Crystal, Space group, System, Functional, Remark, ⁹¹Zr Fermi contact term A_iso [MHz]
monoclinic ZrO2, P21/c, "interstitial Zr, charge +3, spin 1/2, about C1 symmetry, nucleus: Zr with 7 O at 2.01 to 2.36 Å and 1 Zr at 2.57 Å, 2.57 Å from the atom with the most spin", HSE06, "hardly checked against measurements for such a metal; much of the isotropic part may be the PAW potential's error; the isotropic part is numerically unsure by about 3 MHz; the orbital term is left out, and may be large; the isotropic part lacks core polarization", 23.3